Simulation summary

1. antifluorite Na<sub>2</sub>S, +3% isotropic strain within the (110) plane: MACE-MPA-0 (machine-learned potential) E(ε) − E(0) 8.205 meV atom⁻¹, average in-plane stress (tensile positive) 1.762 GPa
2. cubic Li<sub>3</sub>Sb, -2.25% uniaxial strain parallel to [111]: MACE-MPA-0 (machine-learned potential) E(ε) − E(0) 2.852 meV atom⁻¹, uniaxial stress (tension positive) -2.364 GPa
3. rhombohedral Al<sub>4</sub>C<sub>3</sub>, +1% isotropic strain within the (0001) plane: PBE+D3(BJ) E(ε) − E(0) 3.054 meV atom⁻¹, average in-plane stress (tensile positive) 4.254 GPa
4. zinc-blende BeSe, +1.5% [111] uniaxial strain, lateral dimensions fixed: DFT-LDA E(ε) − E(0) 1.776 meV atom⁻¹, uniaxial stress (tension positive) 2.582 GPa
5. cubic perovskite KO<sub>3</sub>Ta, -4.5% [001] uniaxial strain, lateral dimensions fixed: PET-OMAD-S (machine-learned potential) E(ε) − E(0) 40.88 meV atom⁻¹, uniaxial stress (tension positive) -25.09 GPa
6. tetragonal AlAsB<sub>2</sub>P<sub>2</sub> (I-4m2), +1.5% [001] uniaxial strain, lateral dimensions fixed: r2SCAN+D4 E(ε) − E(0) 2.690 meV atom⁻¹, uniaxial stress (tension positive) 3.900 GPa
7. cubic Laves phase Ir<sub>2</sub>Sr, +3% isotropic strain within the (001) plane: PET-MAD-S 1.6 (machine-learned potential) E(ε) − E(0) 18.09 meV atom⁻¹, average in-plane stress (tensile positive) 4.788 GPa
8. rhombohedral MgO<sub>2</sub>Zn (R-3m), +1.5% isotropic strain within the (11-20) plane: PET-OMAD-S (machine-learned potential) E(ε) − E(0) 4.373 meV atom⁻¹, average in-plane stress (tensile positive) 4.811 GPa